Si(100)-p(2×2) (clean, buckled dimers), surface Si atom (bonded to H and 3 Si, and to B of the adsorbate; 0.5 Å below the adsorbate-free surface's top heavy atom) beside intact adsorbed BH3, adsorbate coverage of 0.85 per nm²; r²SCAN ΔSCF on r²SCAN+rVV10 geometries (remark: its lab check passed, but had no case like this; partly dissociated, with a bond stretched by over 18%); Si 2p3/2 binding energy (referenced to the vacuum level of the adsorbate-free surface, calibrated to one measured line) 104.65 eV; Si 2p3/2 CLS relative to the substrate component 0.40 eV; Si 2p3/2 initial-state shift vs. the substrate line 0.29 eV; core-hole screening contribution to the Si 2p3/2 BE shift relative to the substrate signal 0.11 eV